Simulation summary

## an O vacancy with added Cl near the interface of Al2O3 on cation-terminated In0.5Ga0.5As(001), 0.1 Å into the In0.5Ga0.5As from interface 1, the upper cation-terminated (001) face of In0.5Ga0.5As against Al2O3
TASK results
remark: one site in one model; includes a wider rearrangement of the stack; its depth differs with its charge; the same calculation in HSE06 missed its lab check
(+1/-1) charge transition level above the VBM of In0.5Ga0.5As: 0.27 eV

## a Ga vacancy near the interface of pseudomorphic In0.5Ga0.5As on InP(001), 2.3 Å into the In0.5Ga0.5As from interface 1, at a site bonded to 4 As
TASK results
remark: one site in one model; a metastable level in HSE06; the defect moves or rebonds away from this site; not converged with the cell's size; the same calculation in HSE06 missed its lab check
(+1/0) charge transition level above the VBM of In0.5Ga0.5As: 0.55 eV
(0/-1) charge transition level above the VBM of In0.5Ga0.5As: 0.75 eV